| Crystal | Case | Theory | Remark | Reaction energy from the separated reactants to the adsorbed products, before desorption [eV] |
|---|---|---|---|---|
| fluorinated α-Al₂O₃(0001) with 15.3 F/nm² | ligand transfer F* + Hacac → acac* + HF, which hands acac to a top Al atom (originally bonded to 3 O and 3 F), 1.37 nm² supercell | HSE06-D3(BJ)//r2SCAN+rVV10 | not checked against measurements; a surface atom is also pulled from its site | 1.66 |